{"compound": "AsAu2CuO4 (010) surface", "space_group": "P1", "method": "DFT-r2SCAN", "remark": "may be polar", "specific surface energy [J m-2]": 0.5}
{"compound": "As3GeTh4 (100) surface", "space_group": "Pm-3m", "method": "r²SCAN+rVV10", "specific surface energy [J m-2]": 1.1}
{"compound": "Bi2Ga4SnTe (102) surface", "space_group": "I-42m", "method": "r²SCAN+rVV10", "specific surface energy [J m-2]": 0.6}
{"compound": "AgSe2Y (010) surface", "space_group": "P2_12_12_1", "method": "DFT-r2SCAN", "specific surface energy [J m-2]": 0.5}
{"compound": "Ba3Pt4Bi4", "space_group": "Immm", "system": "(017) surface", "method": "DFT-r2SCAN", "specific surface energy [J m-2]": 0.5}
{"compound": "Ni2Ir", "space_group": "Immm", "system": "(011) surface", "method": "DFT-r2SCAN", "specific surface energy [J m-2]": 2.4}
{"compound": "K2Mo3O10 (010) surface", "space_group": "C2/c", "method": "DFT-r2SCAN", "specific surface energy [J m-2]": 0.3}
{"compound": "As5Se8", "space_group": "F-43m", "system": "(311) surface", "method": "r²SCAN+rVV10", "specific surface energy [J m-2]": 0.2}
{"compound": "Fe2Co3", "space_group": "I4/mmm", "system": "(103) surface", "method": "DFT-r2SCAN", "specific surface energy [J m-2]": 2.9}
{"compound": "Nd2Ta2O7Cl2", "space_group": "C2/m", "system": "(001) surface", "method": "DFT-r2SCAN", "specific surface energy [J m-2]": 0.9}
{"compound": "Ca11MgO16Sr4 (112) surface", "space_group": "I4/mmm", "method": "DFT-r2SCAN", "specific surface energy [J m-2]": 1.6}
{"compound": "Lu2Mo4O15 (011) surface", "space_group": "P2_1/c", "method": "DFT-r2SCAN", "specific surface energy [J m-2]": 0.5}
{"compound": "GaN5O14 (310) surface", "space_group": "I-4", "method": "r²SCAN+rVV10", "remark": "perhaps lowered by a distortion", "specific surface energy [J m-2]": 0.3}
{"compound": "hexagonal F6GeK2 (10-11) surface", "space_group": "P6_3mc", "method": "DFT-r2SCAN", "specific surface energy [J m-2]": 0.3}
{"compound": "Cu2MgSeSiTe3 (010) surface", "space_group": "Cm", "method": "r²SCAN+rVV10", "specific surface energy [J m-2]": 0.7}
{"compound": "Nd2Fe4Co13", "space_group": "R3m", "system": "(11-20) surface", "method": "DFT-r2SCAN", "specific surface energy [J m-2]": 2.0}
{"compound": "Au5In (0001) surface", "space_group": "R32", "method": "DFT-r2SCAN", "specific surface energy [J m-2]": 0.7}
{"compound": "Ni5O6 (10-1) surface", "space_group": "C2/m", "method": "DFT-r2SCAN", "specific surface energy [J m-2]": 0.9}
{"compound": "As3GeInZn (106) surface", "space_group": "I-42d", "method": "DFT-r2SCAN", "specific surface energy [J m-2]": 0.7}
{"compound": "BFe8Ga7O48Te8 (0001) surface", "space_group": "P3", "method": "DFT-r2SCAN", "remark": "may be polar", "specific surface energy [J m-2]": 1.2}
{"compound": "BIr (10-10) surface", "space_group": "P-6m2", "method": "DFT-r2SCAN", "specific surface energy [J m-2]": 2.0}
{"compound": "Na2Se3Sn (100) surface", "space_group": "P2_1/c", "method": "r²SCAN+rVV10", "specific surface energy [J m-2]": 0.2}
{"compound": "CoFe3Ga (11-20) surface", "space_group": "R-3m", "method": "r²SCAN+rVV10", "specific surface energy [J m-2]": 2.4}
{"compound": "Sb4Se8Sn (210) surface", "space_group": "F-43m", "method": "r²SCAN+rVV10", "specific surface energy [J m-2]": 0.2}